MoTiN (#156); SevenNet-l3i5 (machine-learned potential); wavenumber of the lowest-lying optical phonon at the Brillouin zone centre (negative if imaginary) 167.5 cm⁻¹
ordered Hf0.25Zr0.25Ti0.5N (#47), +1.6% (010) biaxial strain, out-of-plane dimension fixed; DFT (r2SCAN); wavenumber of the lowest-lying optical phonon at the Brillouin zone centre (negative if imaginary) 66.40 cm⁻¹
LaB6 (#221); DFT (r2SCAN); wavenumber of the lowest-lying optical phonon at the Brillouin zone centre (negative if imaginary) 191.0 cm⁻¹
MgAl2HfO6 (P4/mmm); MACE-MPA-0 (machine-learned potential); wavenumber of the lowest-lying optical phonon at the Brillouin zone centre (negative if imaginary) -199.7 cm⁻¹
hexagonal-diamond Ge (#194), 3 GPa; Tersoff (force field); wavenumber of the lowest-lying optical phonon at the Brillouin zone centre (negative if imaginary) 111.7 cm⁻¹
NiTa2S5 (#63), (010) plane strained biaxially by +0.5%; PET-OMAD-S+D3(BJ) (machine-learned potential); wavenumber of the lowest-lying optical phonon at the Brillouin zone centre (negative if imaginary) 42.99 cm⁻¹
ScNi (#221), +3% (001) biaxial strain, out-of-plane dimension fixed; MACE-MPA-0 (machine-learned potential); wavenumber of the lowest-lying optical phonon at the Brillouin zone centre (negative if imaginary) 145.2 cm⁻¹
MoS2, nanosheet, uniaxial ΔL/L_0 = -1.6% along the in-plane direction orthogonal to a shortest lattice vector; SevenNet-l3i5 (machine-learned potential); wavenumber of the lowest-lying optical phonon at the Brillouin zone centre (negative if imaginary) 245.1 cm⁻¹
Cu3InAlO6 (R3m); SevenNet-l3i5 (machine-learned potential); wavenumber of the lowest-lying optical phonon at the Brillouin zone centre (negative if imaginary) 25.69 cm⁻¹
A15 V3As (Pm-3n); DFT (r2SCAN); wavenumber of the lowest-lying optical phonon at the Brillouin zone centre (negative if imaginary) 155.3 cm⁻¹
VTiSi4 (F222); PET-OMat-S (machine-learned potential); wavenumber of the lowest-lying optical phonon at the Brillouin zone centre (negative if imaginary) 190.8 cm⁻¹
LuLaO3 (#156), -1% axial strain in the [0001] direction; DFT-PBEsol; wavenumber of the lowest-lying optical phonon at the Brillouin zone centre (negative if imaginary) 100.9 cm⁻¹; average high-frequency dielectric constant 4.795; n_avg (long-wavelength limit, mean over directions) 2.190; double refraction (n_e − n_o) -0.029
ZrTi3V2N6 (Pmm2); GFN1-xTB (tight binding); wavenumber of the lowest-lying optical phonon at the Brillouin zone centre (negative if imaginary) 123.5 cm⁻¹
ordered Ga0.5Al0.5P0.5Sb0.5 (#160), (0001) plane strained biaxially by +1%; DFT-PBE; wavenumber of the lowest-lying optical phonon at the Brillouin zone centre (negative if imaginary) 70.61 cm⁻¹
AlF3 (Pm-3m); PET-MAD-S 1.6 (machine-learned potential); wavenumber of the lowest-lying optical phonon at the Brillouin zone centre (negative if imaginary) 207.6 cm⁻¹
EuBaSi4 (#164); DFT-PBE; wavenumber of the lowest-lying optical phonon at the Brillouin zone centre (negative if imaginary) 74.39 cm⁻¹